Simulation summary

- SiO₂-on-silicon system with (111) substrate orientation, Si atom (bonded to 4 O at 1.60 to 1.62 Å; 4.0 Å from the defect's centre; 2.4 Å into the amorphous SiO2 from the interface) at interstitial H (charge -1; 0.6 Å into the amorphous SiO2 from the interface) in a stack: r2SCAN ΔSCF on HSE06 geometries (remark: atoms' shifts narrowly missed their lab check; one small model of the interface; a lower structure may be missing; the frozen core made Si's shifts 12% too large in test molecules) core-level Si 2p binding-energy shift (relative to the same atom without the defect) -0.38 eV